Computed values

ferroelectric orthorhombic Hf0.5Zr0.5O2 (space group Pca21) with 1.56% of the anion sites occupied by S, stress-free, Hf16Zr16O63S SQS supercell, one configuration | r2SCAN+rVV10 | average Born effective charge of Hf 5.24 e | average Born effective charge of Zr 5.34 e | average Born effective charge of O -2.66 e | average Born effective charge of S -1.87 e